DFT results

formula & theory & z component of the Stark dipole [D] \\
\hline
OV (q = 0) in zinc-blende SiC with Ge on two cap sites and strain components (+1.5%, +1.5%, −1.5%) & ΔSCF r2SCAN with Berry-phase dipoles & -0.425 \\